First-principles data

## AgCo (space group P-6m2)
PW91 results
density of states within about 0.2 eV of the Fermi level: 1.036 states/eV per atom
mean Fermi velocity: 3.289 10⁵ m/s
spin polarisation near the Fermi level: -70.33 %
largest spin moment on one atom: 1.721 μB

## CaCu5 (space group P6/mmm), +0.5% (11-20) biaxial strain
DFT-PBEsol results
density of states within about 0.2 eV of the Fermi level: 0.433 states/eV per atom
energy relative to the unstrained cell: 0.093 meV/atom